[GGA-PBEsol] Li₄MgGeO₄ in C2/m, monoclinic: formation energy = -1.72 eV/atom
[DFT-LDA] Sn₃Ge₆Si in R3m, rhombohedral, -0.5% isotropic strain within the (0001) plane: density of states within about 0.2 eV of the Fermi level = 0.040 states/eV per atom, energy relative to the unstrained cell = 0.575 meV/atom, mean in-plane stress, positive in tension = -0.717 GPa
[GGA-PBEsol] Hf3NbO8 in Cmmm (remark: doubtful): density of states within about 0.4 eV of the Fermi level = 0.338 states/eV per atom
[DFT-LDA] FeO in I4̄m2, tetragonal, 4.5 GPa (remark: doubtful): lattice constant a = 3.056 Å, lattice constant c = 4.185 Å, density = 6.106 g/cm³, mean distance to the nearest neighbour = 1.852 Å, shortest distance from Fe to its first shell of neighbours = 1.852 Å, longest distance from Fe to its first shell of neighbours = 1.852 Å; vs expt.: FeO (cubic, Fm-3m) at ambient pressure: density = 5700 kg/m³, or 5.7 g/cm³ (298 K)
[SCAN] SnVSe₄ in Pc, monoclinic: net magnetic moment = 0.20 μB/atom
[GGA-PBEsol] Lu₃Si₂F in P4̄m2, tetragonal (remark: doubtful): lattice constant c = 9.452 Å
[DFT-LDA] Ba₃GeO₅ in I4/mcm, tetragonal: formation energy = -2.83 eV/atom
[SevenNet-0+D3(BJ) (machine-learned potential)] Sn₂SSe₃ in P3m1, trigonal, 4.5 GPa: volume = 22.2 Å³/atom